{"compound": "Ca2MgGa3Al4", "space_group": "P-4m2, no. 115", "method": "r2SCAN meta-GGA", "lattice parameter along the a axis [Å]": 4.282, "c-axis lattice parameter [Å]": 11.25}
{"compound": "BaOsFeO6", "space_group": "P312, no. 149", "method": "r2SCAN meta-GGA", "lattice parameter along the a axis [Å]": 5.104, "c-axis lattice parameter [Å]": 5.648, "calculated density [g/cc]": 6.247, "mean nearest-neighbor separation [Å]": 1.961, "smallest interatomic separation [Å]": 1.866}